{"formula": "hydroxyl-terminated wurtzite ZnO(0001) with bridging OH at a surface density of 5.6 nm⁻²", "case": "surface Zn atom (bonded to 4 O; 1.3 Å below the adsorbate-free surface's top heavy atom) beside intact adsorbed HCOOH, coverage 0.92 per nm²", "xc": "PBEsol ΔSCF on r²SCAN+rVV10 geometries", "remark": "the slab has an unscreened polarization field; the slab's own field lowers the top's lines by roughly 0.2 eV against the substrate's; its calibration, in a metal, may not carry over; at best metastable, as a reacted form is lower; a bond of the surface opens", "Zn 2p3/2 core-level binding energy (CLBE, from the surface's pre-adsorption vacuum level, aligned to one measured peak) [eV]": 1024.72}